According to r2SCAN+U, Co₂P₂O₇ (cobalt(II) pyrophosphate) (space group P2₁/c, no. 14) has a bulk modulus of 120 GPa.